Computed values

When the conversion of HF and Si(OH)3(CH2F) to CH3F and SiF(OH)3 in an aqueous medium (undissociated molecules at 1 mol/L in pure water, no explicit solvent) is calculated with ωB97M-V/SMD//B3LYP-D4 (remark: checked against only a few measurements; the continuum hydrates HF too weakly), the reaction free energy at 25 °C is -156.1 kJ/mol and the electronic energy change of the reaction is -153.1 kJ/mol. When the band of the bend of OH bonded to Si (mixed with the Si-O stretch of OH bonded to Si; motion of the slab's own bonds; the lower in wavenumber of 2 such; 4 modes per cell) at the reacting site before the step O-MoOCl3* + NH3 → O-MoOCl2(NH2)* + HCl (earlier: MoOCl4 binds at O-H and loses Cl as HCl) on α-cristobalite SiO2(101) slab bearing 4.9 single silanols (≡Si-OH) per square nanometer of surface (1.6 nm² cell) is calculated with r2SCAN+rVV10 (remark: such values missed their lab check in r2SCAN+rVV10), the intensity-weighted mean harmonic frequency is 888 cm⁻¹. When N2 on the Al/Cu-terminated (101) facet of the θ phase of CuAl2 is calculated with optB88-vdW//rev-vdW-DF2 (remark: the same calculation in rev-vdW-DF2 missed its lab check), the energy of adsorption (negative = exothermic) is -0.12 eV and the E_form using NH3 gas and H2 gas as references is 1.43 eV. When the reaction MoBr4(g) + 4 SiH3Cl(g) → MoSi2(s) + SiBr4(g) + SiCl4(g) + 6 H2(g) is calculated with ωB97M(2) with measured sublimation enthalpies and rev-vdW-DF2's formation energy of the solid (remark: the same calculation in ωB97M-V missed its lab check), the ΔH_r at 298 K is -4.80 eV. When a Ga atom (bonded to 3 N at 1.94 to 1.98 Å; 1.9 Å from the defect's centre; 4.0 Å into the Al0.25Ga0.75N from the interface at the N face (000-1) of Al0.25Ga0.75N) at an N vacancy (charge +1; 3.3 Å into the Al0.25Ga0.75N from the interface at the N face (000-1) of Al0.25Ga0.75N) in a stack of slab of Al0.25Ga0.75N with Si3N4-covered polar faces is calculated with r2SCAN ΔSCF on HSE06 geometries (remark: atoms' shifts narrowly missed their lab check; one small model of the interface), the Ga 2p binding energy shift referenced to the average in the interior of defect-free Al0.25Ga0.75N is 0.45 eV. When GaP in F-43m (in shear on (111) along [1-10], other stresses relaxed) is calculated with r²SCAN, the shear component of the Cauchy stress at an imposed shear strain of 21% is 8.21 GPa, the shear component of the Cauchy stress at an imposed shear strain of 24.5% is 8.97 GPa, the shear component of the Cauchy stress at an imposed shear strain of 28% is 9.39 GPa, the shear component of the Cauchy stress at an imposed shear strain of 31.5% is 9.54 GPa, the shear component of the Cauchy stress at an imposed shear strain of 35% is 9.42 GPa and the shear component of the Cauchy stress at an imposed shear strain of 38.5% is 9.16 GPa. We ran r2SCAN+rVV10 on an F atom (bonded to Hf of the surface) of intact adsorbed F2 on amorphous HfO2 bearing 6.7 fluorine atoms per square nanometer (coverage 0.84 per nm²) (remark: one small patch, and a learned potential made the glass; the surface is metastable, as it has a lower form; partly dissociated, with a bond stretched by over 18%; at best metastable, as a reacted form is lower) and found that its adsorbate–substrate bond distance d(F–Hf) is 2.25 Å and its vertical offset Δz from the highest non-H atom of the pre-adsorption surface is -1.6 Å. We ran PBEsol on HSE06 geometries on a substitutional Ir impurity at the Al site in 2H-AlN (charge 0, spin 1, about C3v symmetry, nucleus: Ir with 4 N at 2.06 to 2.07 Å, part of the defect and with the most spin) (remark: transition-metal guests' couplings missed their lab check; much of the isotropic part may be the PAW potential's error; the PAW potential made test molecules' isotropic parts too large; the orbital term is left out, and may be large; the isotropic part lacks core polarization) and found that its isotropic hyperfine constant a_iso of iridium-193 is -32.3 MHz. When an F atom (bonded to Ge of the surface; one of 2 alike) of the adsorbed product of the step WF5* → WF4* + F* (earlier: WF6 dissociates at its bond to F) on pristine p(2×2)-reconstructed Ge(100) with buckled dimers (coverage 0.78 per nm²) is calculated with r2SCAN ΔSCF on r2SCAN+rVV10 geometries (remark: not checked against measurements; the product may have lower forms; less sure, as electrons probably drifted into a level that the hole pulls down), the F 1s XPS chemical shift referenced to the F atom bonded to W in the free WF6 molecule is -4.87 eV and the final-state relaxation contribution to the F 1s chemical shift from fluorine bonded to tungsten in the free WF6 molecule is -2.04 eV. We ran r²SCAN on a (01-12) slab of WC in P-6m2 (WC-type structure, 16.1 Å slab, relaxed in the 1×1 cell, cut between atomic planes 0.41 Å apart, with C outermost on one side and W on the other, on the side cut with W outermost, for the W atom 2.33 Å below the outermost atom) (remark: r2SCAN probably overstates the clean faces' magnetism) and found that its out-of-plane displacement Δz from the bulk site (positive outward) is -0.01 Å, its in-plane displacement from the bulk position is 0.00 Å, its Bader effective charge Q is 1.44 e, its d_min(W-C) is 2.193 Å and its site-resolved magnetic moment is 0.00 μ_B. When C on Si's site next to Ti on Si's site in 4H-SiC in P63mc (4H polytype, charge -1, spin 1/2, on the quasi-cubic site of Si and the quasi-cubic site of Si, about C1 symmetry, nucleus: Ti with 4 C at 2.05 to 2.10 Å, part of the defect and with the most spin) is calculated with r2SCAN on HSE06 geometries, the Voronoi spin population of the atom is 0.659 electrons. When a Zn atom (bonded to 4 O; 3.87 Å from the defect) at an O vacancy holding two H (charge 0; as two H on metals; the missing O was bonded to 2 In and 2 Zn; nearest metals In at 2.0 Å, Zn at 2.1 Å, Zn at 2.2 Å, In at 2.9 Å and Ga at 3.1 Å) in amorphous In-Ga-Zn oxide (In:Ga:Zn = 1:1:4) is calculated with r²SCAN (remark: not checked against measurements; a learned potential made the glass; with the core hole its sign may differ), the initial-state Zn 1s core-level binding energy shift relative to the Zn average in the defect-free film is 0.47 eV and the ΔE_B(Zn 1s, initial state) with respect to the same site in the defect-free cell is 0.06 eV. We ran LAK on r2SCAN geometries on an In atom (neighbours O at 2.03, 2.05, 2.15 and 2.21 Å; nearest metal Ga at 3.12 Å; 2.26 Å from the defect) at an O vacancy (charge +1; the missing O was bonded to 2 In and 1 Ga; nearest metals Ga at 1.7 Å, In at 2.3 Å, In at 2.4 Å, In at 3.1 Å and Ga at 3.5 Å) in amorphous indium gallium oxide with an atomic In:Ga ratio of 3:1 (remark: not checked against measurements; a learned potential made the glass; the isotropic part lacks core polarization; this form is never the stable one in HSE06) and found that its a_iso(¹¹⁵In) is -8.1 MHz, its A_min(¹¹⁵In) (hyperfine principal value of smallest magnitude) is 10.9 MHz, its principal value of A(¹¹⁵In) with the second-largest magnitude is -15.4 MHz and its ¹¹⁵In hyperfine coupling tensor principal component (largest in magnitude) is -19.8 MHz. We ran r²SCAN on a complex of a substitutional O impurity at the As site and a substitutional Si impurity at the Al site in zinc-blende AlAs (charge 0, C3v symmetry) and found that its mean O–Al distance over 3 neighbors of the defect O atom in a 64-site cell with one k-point is 1.897 Å, its mean Si–As distance over 3 neighbors of the defect Si atom in a 64-site cell with one k-point is 2.446 Å and its total magnetic moment (spin contribution) is 0 μ_B. When interstitial O near the interface of amorphous HfO2 on monolayer MoS2 (3.7 Å into the amorphous HfO2 from interface 2, bonded to 1 Hf + 1 O at charge +1, bonded to 3 Hf at charge -2) is calculated with HSE06+D3(BJ) (remark: one site in one model; the defect moves or rebonds away from this site; its depth differs with its charge; this method missed its lab check), the 0/-2 transition energy above the valence-band top of single-layer MoS2 is 1.32 eV, the E_CBM(monolayer MoS2) − ε(0/-2) is 0.80 eV, the thermodynamic transition level ε(0/-2) relative to the valence band maximum of amorphous HfO2 is 2.19 eV and the trap depth below the conduction band of amorphous HfO2, 0/-2 transition is 3.37 eV. We ran LAK on r2SCAN geometries on an O atom (bonded to 3 In and 1 Zn at 2.02 to 2.35 Å) in a-InGaZnO (In:Ga:Zn = 3:1:1) (defect-free, quenched sample 6) (remark: such values missed their lab check; a learned potential made the glass) and found that its ¹⁷O quadrupole coupling C_Q (eQV_zz/h) is 1.57 MHz.